Computed values

According to r2SCAN, L12 TaCo$_{3}$ has a Ta-site V$_{zz}$ of 0.00 ×10²¹ V/m², a Co-site V$_{zz}$ of -1.70 ×10²¹ V/m², a η$_{Q}$(Co) of 0.00, a modulus of the cobalt nuclear quadrupole coupling e²Qq/h of 17.2 MHz and a highest ν$_{NQR}$(Co) of 3.70 MHz.

At the r2SCAN+U level, the lithium magnesium molybdenum fluoride LiMgMoF6 in P-31c shows a F-site V$_{zz}$ of 8.04 ×10²¹ V/m² and a η$_{Q}$(F) of 0.66.

According to r2SCAN+U+rVV10, Cs$_{2}$MgCrBr$_{6}$ in C2/m has a Cr-site V$_{zz}$ of -7.71 ×10²¹ V/m², a η$_{Q}$(Cr) of 0.01, a modulus of the chromium nuclear quadrupole coupling e²Qq/h of 28.0 MHz and a highest ν$_{NQR}$(Cr) of 14.0 MHz.

According to r2SCAN, AgMnSeF$_{2}$ in P4/mmm has a Se-site V$_{zz}$ of -9.31 ×10²¹ V/m², a η$_{Q}$(Se) of 0.00, a F-site V$_{zz}$ of 12.4 ×10²¹ V/m² and a η$_{Q}$(F) of 0.07.

According to r2SCAN, Sr$_{2}$PdZn$_{4}$Ge$_{3}$ in P-4m2 has a Sr-site V$_{zz}$ of 1.38 ×10²¹ V/m², a η$_{Q}$(Sr) of 0.28, a modulus of the strontium nuclear quadrupole coupling e²Qq/h of 10.2 MHz, a highest ν$_{NQR}$(Sr) of 1.69 MHz, a Pd-site V$_{zz}$ of 8.00 ×10²¹ V/m² and a η$_{Q}$(Pd) of 0.00.

At the r2SCAN level, Zr$_{4}$NbZn$_{3}$ in P4/mmm shows a Nb-site V$_{zz}$ of 6.55 ×10²¹ V/m², a η$_{Q}$(Nb) of 0.00, a modulus of the niobium nuclear quadrupole coupling e²Qq/h of 50.7 MHz and a highest ν$_{NQR}$(Nb) of 8.45 MHz.

At the r2SCAN level, Sc3TaN4 in Cmmm shows a Ta-site V$_{zz}$ of -5.79 ×10²¹ V/m², a η$_{Q}$(Ta) of 0.91, a modulus of the tantalum nuclear quadrupole coupling e²Qq/h of 444 MHz and a highest ν$_{NQR}$(Ta) of 86.6 MHz.

At the r2SCAN+U+rVV10 level, CuF$_{2}$·2H$_{2}$O in C2/m shows a Cu-site V$_{zz}$ of -20.9 ×10²¹ V/m², a η$_{Q}$(Cu) of 0.09, a modulus of the copper nuclear quadrupole coupling e²Qq/h of 111 MHz, a highest ν$_{NQR}$(Cu) of 55.6 MHz, an O-site V$_{zz}$ of -15.7 ×10²¹ V/m² and a η$_{Q}$(O) of 0.44.

At the r2SCAN level, the Ce-Pd-Zn compound CePd2Zn3 in P6/mmm shows a Pd-site V$_{zz}$ of -0.63 ×10²¹ V/m², a η$_{Q}$(Pd) of 0.92, a modulus of the palladium nuclear quadrupole coupling e²Qq/h of 10.1 MHz, a highest ν$_{NQR}$(Pd) of 2.71 MHz, a Zn-site V$_{zz}$ of 5.38 ×10²¹ V/m² and a η$_{Q}$(Zn) of 0.82.

According to r2SCAN, YNi$_{2}$Zn in P6$_{3}$/mmc has a Zn-site V$_{zz}$ of 7.77 ×10²¹ V/m², a η$_{Q}$(Zn) of 0.00, a modulus of the zinc nuclear quadrupole coupling e²Qq/h of 22.9 MHz and a highest ν$_{NQR}$(Zn) of 6.87 MHz.

According to r2SCAN, Sc$_{5}$Ru$_{2}$ in C2/c has a Ru-site V$_{zz}$ of 6.37 ×10²¹ V/m², a η$_{Q}$(Ru) of 0.25, a modulus of the ruthenium nuclear quadrupole coupling e²Qq/h of 70.8 MHz and a highest ν$_{NQR}$(Ru) of 21.0 MHz.

At the r2SCAN level, Y2Rh3CuSi4 in P-4m2 shows an Y-site V$_{zz}$ of 4.09 ×10²¹ V/m², a η$_{Q}$(Y) of 0.36, a Cu-site V$_{zz}$ of 1.86 ×10²¹ V/m², a η$_{Q}$(Cu) of 0.00, a modulus of the copper nuclear quadrupole coupling e²Qq/h of 9.90 MHz and a highest ν$_{NQR}$(Cu) of 4.95 MHz.